Simulation summary

GaSb (P4/mmm), at 3 GPa; revPBE+SOC; DOS within ~0.2 eV of EF: 0.450 states/eV per atom
O4 Sb1 V1 (Cmmm, No. 65); GGA-PBEsol; DOS within ~0.2 eV of EF: 0.520 states/eV per atom; spin polarization P close to the Fermi level: 82.24 %
delta-TiN; GGA-PBE; DOS within ~0.2 eV of EF: 0.429 states/eV per atom; avg. Fermi velocity vF: 6.953 10⁵ m/s
Ge1 S2 Sc2 Te2 (R3m, No. 160), at 1.5 GPa; rVV10; DOS within ~0.2 eV of EF: 0.925 states/eV per atom
D022 TiAl3 (I4/mmm); r²SCAN; DOS within ~0.2 eV of EF: 0.403 states/eV per atom; avg. Fermi velocity vF: 5.013 10⁵ m/s; total energy with respect to the C2/m structure: -273.9 meV per atom
GeV4C4Sn (P3m1); r²SCAN (remark: doubtful); DOS within ~0.2 eV of EF: 0.382 states/eV per atom
alpha-ThSi2-type SrSi2; r²SCAN; DOS within ~0.2 eV of EF: 0.260 states/eV per atom
Cu1 In1 Sn1 (Amm2, No. 38); r²SCAN; DOS within ~0.2 eV of EF: 0.318 states/eV per atom; avg. Fermi velocity vF: 11.52 10⁵ m/s